DFT results

HSE06 at r2SCAN's lattice gives a Si_Al-Zn_Al pair in α-aluminum oxide (charge state +1, C1 symmetry) an interatomic distance d_Si–O from the defect Si, averaged over 3 adjacent O atoms of 1.754 Å.